Task: estimate the PET-OMat-S+D3(BJ) (machine-learned potential) result for Cs₃La₃Si₂Cl₄ (space group Cc).
Answer: G_VRH 7.31 GPa and VRH Young's modulus 19.59 GPa